DFT results

Compound  Space group  System  Functional  Remark  Magnetic moment [Bohr magnetons per atom]
LaNi2O4  I41/a  -  r2SCAN  -  0.1
monoclinic C14H20CuF12N2O2  P2/c  -  r2SCAN  -  0.0
MnTiSb2  P-3m1  on the lattice of MnHfSb2  TASK  -  1.2
Fe3Ir2PdNi6  Pmm2  +2.4% biaxial strain in the (001) plane  N12  -  1.1
ErAgTe2  P-421m  -  PBEsol  doubtful: the run may have ended in a false, metastable or unconverged electronic or spin state  0.7
monoclinic Zr2HfCo2S8  C2/m  in the unit cell of Mn2HfZr2S8  r2SCAN  doubtful: the cell isn't fully relaxed  0.5
triclinic Fe4As5O13  P-1  -  PBEsol  not the ground state; doubtful: the cell isn't fully relaxed  0.9
orthorhombic Mn4Sc2SiGeC2  Amm2  -  PBEsol  -  0.4
trigonal IrRbSbO6  P312  applied [11-20]–[0001] shear of +5.4%  vdW-DF-C09  -  0.2
monoclinic Ni2FeCa4C5  C2/m  -  LDA  not the ground state  0.1
rhombohedral Al3Pt2Co3  R-3m  in the unit cell of Co3Pt2Ni3  SCAN+rVV10  -  0.6
monoclinic SnCuGeO5  C2/c  in the unit cell of CdSnGeO5  LDA  -  0.1
trigonal VSeTe  P3m1  -  PBEsol+SOC  -  0.3
Ni4Cu3  I4/mmm  -1.5% biaxial strain in the (001) plane  HSE06  -  0.4
orthorhombic Co3Cr  Pmmn  -  vdW-DF-cx  -  0.2
orthorhombic AlCoNO  Pmc21  -  r2SCAN  not the ground state  0.8
Fe7Cr6  R-3m  -  PBEsol  doubtful  0.2
orthorhombic PtPd7Co  Imm2  ferromagnetic (110) sheets with alternating magnetization  MS-PBEl  -  0.0
wurtz-stannite FeCu2SiSe4  -  -  PBEsol  not the ground state  0.5
tetragonal Zn3Pt12Cr  P4/mmm  (001)-plane biaxial strain: -1%  HSE06  -  0.2
orthorhombic Zn6RuFe  Cmcm  applied [010]–[001] shear of +2.25%  r2SCAN  -  0.0
FeAsO4  C2  -  LC-ωPBE  -  0.0
rhombohedral Cu3AgCo  R3m  -  vdW-DF-C09  -  0.3
MnSnNi6  P4/mmm  -  PBEsol  -  0.6